Calculated properties

At the r2SCAN+rVV10 shifted to the HSE06 gap level, Al₄MnCdSe₈ [P4̄] shows an onset of direct absorption at 1 per μm of 3.36 eV, a computed onset above band gap of 0.18 eV, an onset of direct absorption at 10 per μm of 4.06 eV, a direct absorption at 589 nm of 0.00 per μm and an efficiency of an ideal solar cell 0.5 μm thick by direct absorption of 1.9 %.
According to HSE, NbOF3 [P212121] has a computed least direct gap of 5.43 eV and a computed band gap with spin-orbit coupling of 5.38 eV.
At the r2SCAN+rVV10 level, NpCs₃Se₄ [Cmmm] shows a formation energy of -1.4 eV per atom.
At the r²SCAN level, AuPd₃ [I4/mmm] shows a Curie temperature of 144 K, a mean field temperature of 180 K, a Curie Weiss temperature of 180 K and a magnon bandwidth of 392 meV.
According to r2SCAN+rVV10, La5P4O [I4] has a mean Bader basin volume (La) of 22.5 Å³, a mean Bader basin volume (P) of 31.7 Å³ and a mean Bader basin volume (O) of 18.6 Å³.
According to r²SCAN, La2Pt6Sb [C2/m] has a states at the Fermi level per eV per atom of its element (La 5d) of 0.30, a states at the Fermi level per eV per atom of its element (La 4f) of 0.042, a states at the Fermi level per eV per atom of its element (Pt 5d) of 0.28, a states at the Fermi level per eV per atom of its element (Sb 5s) of 0.055 and a states at the Fermi level per eV per atom of its element (Sb 5p) of 0.39.
According to r²SCAN, calcio-olivine (Ca₂SiO₄) has a mean Bader charge (Ca) of 1.61 e, a mean Bader charge (Si) of 3.29 e and a mean Bader charge (O) of -1.63 e.
At the r2SCAN+U shifted to the HSE06 gap level, CrAl₂La₃O₉ [P3̄m1] shows an onset of direct absorption at 1 per μm of 4.59 eV, a computed onset above band gap of 0.62 eV, an onset of direct absorption at 10 per μm of 4.98 eV, a direct absorption at 589 nm of 0.00 per μm and an efficiency of an ideal solar cell 0.5 μm thick by direct absorption of 0.0 %.